[r²SCAN] GaCoO₃(1 0 0) slab (space group C2/m), on: cation: H₂O adsorption energy (ΔE_ads) at a cationic metal or metalloid center = -1.08 eV, NH₃ adsorption energy (ΔE_ads) at a cationic metal or metalloid center = -1.50 eV, cation-site adsorption energy of H₂O relative to that of NH₃ = 0.41 eV
[r2SCAN+U] MnHgTe₃O₁₂(0 0 1) slab (space group P2₁/c): H₂O adsorption energy (ΔE_ads) at a cationic metal or metalloid center = -1.27 eV, NH₃ adsorption energy (ΔE_ads) at a cationic metal or metalloid center = -1.90 eV, cation-site adsorption energy of H₂O relative to that of NH₃ = 0.63 eV
[r²SCAN] ilmenite-type TiNiO₃(101̄4) slab, on: cation (remark: with the H2O split): H₂O adsorption energy (ΔE_ads) at a cationic metal or metalloid center = -1.22 eV, cation-site adsorption energy of CO relative to that of H₂O = 0.41 eV
[r²SCAN] ZrCdO₃(0001) slab (space group R3̄), on: cation: H₂O adsorption energy (ΔE_ads) at a cationic metal or metalloid center = -0.83 eV, NH₃ adsorption energy (ΔE_ads) at a cationic metal or metalloid center = -0.98 eV, cation-site adsorption energy of H₂O relative to that of NH₃ = 0.15 eV
[r2SCAN+U] V₂PtMgO₈(0 0 1) slab (space group C2/m), on: cation: H₂O adsorption energy (ΔE_ads) at a cationic metal or metalloid center = -1.41 eV, NH₃ adsorption energy (ΔE_ads) at a cationic metal or metalloid center = -1.46 eV, cation-site adsorption energy of H₂O relative to that of NH₃ = 0.05 eV
[r2SCAN+U] V₃Sr₂O₉(0 1 0) slab (space group Cc): H₂O adsorption energy (ΔE_ads) at a cationic metal or metalloid center = -1.01 eV, NH₃ adsorption energy (ΔE_ads) at a cationic metal or metalloid center = -0.96 eV, cation-site adsorption energy of H₂O relative to that of NH₃ = -0.05 eV
[r²SCAN] TcPbO₃(0 2 1) slab (space group C2/c): H₂O adsorption energy (ΔE_ads) at a cationic metal or metalloid center = -1.01 eV
[r2SCAN+U] Ti11SiO24 (space group C2), (11-2) surface, on: cation: H₂O adsorption energy (ΔE_ads) at a cationic metal or metalloid center = -1.08 eV, NH₃ adsorption energy (ΔE_ads) at a cationic metal or metalloid center = -1.30 eV, cation-site adsorption energy of H₂O relative to that of NH₃ = 0.22 eV
[r²SCAN] PtHf7V8W4O48 (space group P1), (010) surface, on: cation: H₂O adsorption energy (ΔE_ads) at a cationic metal or metalloid center = -1.74 eV, NH₃ adsorption energy (ΔE_ads) at a cationic metal or metalloid center = -2.60 eV, cation-site adsorption energy of H₂O relative to that of NH₃ = 0.85 eV
[r2SCAN+U] VSbO₅(3 1 1̄) slab (space group Cc) (remark: with the H2O split): H₂O adsorption energy (ΔE_ads) at a cationic metal or metalloid center = -2.82 eV
[r2SCAN+U] MnZnTeO₆(0001) slab (space group P312), on: cation: H₂O adsorption energy (ΔE_ads) at a cationic metal or metalloid center = -1.10 eV, NH₃ adsorption energy (ΔE_ads) at a cationic metal or metalloid center = -1.53 eV, cation-site adsorption energy of H₂O relative to that of NH₃ = 0.42 eV
[r2SCAN+U] Ni₂Cu₂TeO₆(0 1 0) slab (space group C2/m), on: cation: H₂O adsorption energy (ΔE_ads) at a cationic metal or metalloid center = -1.00 eV, NH₃ adsorption energy (ΔE_ads) at a cationic metal or metalloid center = -1.23 eV, cation-site adsorption energy of H₂O relative to that of NH₃ = 0.23 eV
[r2SCAN+U] VO2 (space group C2/c), (11-2) surface, on: cation: H₂O adsorption energy (ΔE_ads) at a cationic metal or metalloid center = -1.01 eV, NH₃ adsorption energy (ΔE_ads) at a cationic metal or metalloid center = -1.35 eV, cation-site adsorption energy of H₂O relative to that of NH₃ = 0.35 eV
[r2SCAN+U] brookite TiO₂(2 1 0) slab, on: cation: H₂O adsorption energy (ΔE_ads) at a cationic metal or metalloid center = -1.19 eV, NH₃ adsorption energy (ΔE_ads) at a cationic metal or metalloid center = -1.28 eV, cation-site adsorption energy of H₂O relative to that of NH₃ = 0.09 eV
[r²SCAN] RuCeSr₂O₆(1 1 2̄) slab (space group P2₁/c), on: cation (remark: with the H2O split): H₂O adsorption energy (ΔE_ads) at a cationic metal or metalloid center = -1.68 eV, cation-site adsorption energy of CO relative to that of H₂O = -0.15 eV
[r²SCAN] Mo₃IrBiO₁₂(0001) slab (space group R3̄), on: cation: H₂O adsorption energy (ΔE_ads) at a cationic metal or metalloid center = -0.92 eV, NH₃ adsorption energy (ΔE_ads) at a cationic metal or metalloid center = -0.90 eV, cation-site adsorption energy of H₂O relative to that of NH₃ = -0.02 eV
[r²SCAN] GaO(1 0 0) slab (space group Pbca), on: cation: H₂O adsorption energy (ΔE_ads) at a cationic metal or metalloid center = -1.19 eV, NH₃ adsorption energy (ΔE_ads) at a cationic metal or metalloid center = -1.36 eV, cation-site adsorption energy of H₂O relative to that of NH₃ = 0.17 eV
[r2SCAN+U] V₂RhScO₈(1 0 1) slab (space group C2/m), on: cation: H₂O adsorption energy (ΔE_ads) at a cationic metal or metalloid center = -1.79 eV, NH₃ adsorption energy (ΔE_ads) at a cationic metal or metalloid center = -2.39 eV, cation-site adsorption energy of H₂O relative to that of NH₃ = 0.60 eV
[r2SCAN+U] monoclinic V₂O₃(1 1 1̄) slab: H₂O adsorption energy (ΔE_ads) at a cationic metal or metalloid center = -1.20 eV, NH₃ adsorption energy (ΔE_ads) at a cationic metal or metalloid center = -1.32 eV, cation-site adsorption energy of H₂O relative to that of NH₃ = 0.12 eV
[r2SCAN+U] FeSn(BO3)2 (space group R-3), (011) surface, on: cation: H₂O adsorption energy (ΔE_ads) at a cationic metal or metalloid center = -1.41 eV, NH₃ adsorption energy (ΔE_ads) at a cationic metal or metalloid center = -1.70 eV, cation-site adsorption energy of H₂O relative to that of NH₃ = 0.29 eV
[r²SCAN] CuCe₄O₉(1 3 3) slab (space group Fmmm): H₂O adsorption energy (ΔE_ads) at a cationic metal or metalloid center = -1.08 eV, NH₃ adsorption energy (ΔE_ads) at a cationic metal or metalloid center = -1.31 eV, cation-site adsorption energy of H₂O relative to that of NH₃ = 0.23 eV
[r²SCAN] VScO₄(1 1 0) slab (space group C2/m), on: cation: H₂O adsorption energy (ΔE_ads) at a cationic metal or metalloid center = -0.81 eV, NH₃ adsorption energy (ΔE_ads) at a cationic metal or metalloid center = -0.94 eV, cation-site adsorption energy of H₂O relative to that of NH₃ = 0.13 eV
[r²SCAN] CuGeTeO₆(0 0 1) slab (space group C2), on: cation: H₂O adsorption energy (ΔE_ads) at a cationic metal or metalloid center = -1.10 eV, NH₃ adsorption energy (ΔE_ads) at a cationic metal or metalloid center = -1.58 eV, cation-site adsorption energy of H₂O relative to that of NH₃ = 0.47 eV
[r2SCAN+U] AgFeW2O8 (space group P2/c), (100) surface, on: cation: H₂O adsorption energy (ΔE_ads) at a cationic metal or metalloid center = -0.82 eV, NH₃ adsorption energy (ΔE_ads) at a cationic metal or metalloid center = -1.08 eV, cation-site adsorption energy of H₂O relative to that of NH₃ = 0.26 eV
[r2SCAN+U] Co₅Ba₅O₁₃F(0 1 0) slab (space group Cc) (remark: with the H2O split): H₂O adsorption energy (ΔE_ads) at a cationic metal or metalloid center = -1.47 eV, cation-site adsorption energy of CO relative to that of H₂O = 1.13 eV
[r²SCAN] Ga₅CoO₉(1 1 0) slab (space group P1̄): H₂O adsorption energy (ΔE_ads) at a cationic metal or metalloid center = -1.14 eV, NH₃ adsorption energy (ΔE_ads) at a cationic metal or metalloid center = -1.70 eV, cation-site adsorption energy of H₂O relative to that of NH₃ = 0.56 eV
[r²SCAN] CaMn(BO3)2 (space group R-3c), (01-18) surface: H₂O adsorption energy (ΔE_ads) at a cationic metal or metalloid center = -1.24 eV, NH₃ adsorption energy (ΔE_ads) at a cationic metal or metalloid center = -1.62 eV, cation-site adsorption energy of H₂O relative to that of NH₃ = 0.38 eV
[r²SCAN] HgLiSi₃B₃O₁₂(1 1̄ 0) slab (space group P1̄), on: cation: H₂O adsorption energy (ΔE_ads) at a cationic metal or metalloid center = -0.50 eV, NH₃ adsorption energy (ΔE_ads) at a cationic metal or metalloid center = -0.87 eV, cation-site adsorption energy of H₂O relative to that of NH₃ = 0.36 eV
[r2SCAN+U] MoB₂O₆(0 0 1) slab (space group C2), on: cation: H₂O adsorption energy (ΔE_ads) at a cationic metal or metalloid center = -0.69 eV, NH₃ adsorption energy (ΔE_ads) at a cationic metal or metalloid center = -1.15 eV, cation-site adsorption energy of H₂O relative to that of NH₃ = 0.46 eV
[r²SCAN] CdHfO3 (space group R-3), (0001) surface, on: cation: H₂O adsorption energy (ΔE_ads) at a cationic metal or metalloid center = -0.84 eV, NH₃ adsorption energy (ΔE_ads) at a cationic metal or metalloid center = -0.99 eV, cation-site adsorption energy of H₂O relative to that of NH₃ = 0.15 eV
[r2SCAN+U] Rh2Mo3O12 (space group C2/c), (100) surface, on: cation: H₂O adsorption energy (ΔE_ads) at a cationic metal or metalloid center = -1.53 eV, NH₃ adsorption energy (ΔE_ads) at a cationic metal or metalloid center = -2.28 eV, cation-site adsorption energy of H₂O relative to that of NH₃ = 0.75 eV
[r²SCAN] quartz-type GaAsO₄(011̄2) slab, on: cation: H₂O adsorption energy (ΔE_ads) at a cationic metal or metalloid center = -1.23 eV, NH₃ adsorption energy (ΔE_ads) at a cationic metal or metalloid center = -1.63 eV, cation-site adsorption energy of H₂O relative to that of NH₃ = 0.40 eV